alpha-Co(0001) (P6_3/mmc) (5.9 Å thick film) was studied in PBEsol, where its average nearest-neighbour interatomic distance equals 2.407 Å, its slab thickness between the outermost nuclei equals 3.894 Å and its smallest interatomic separation equals 2.407 Å.
Within PBE+D3(BJ), a free-standing 2D crystal of MoReS2Se2 (Cm) (layer count 2) is found to have an average nearest-neighbour interatomic distance of 2.429 Å, a thickness between the outermost atoms of 9.608 Å and an average interlayer distance d of 6.188 Å.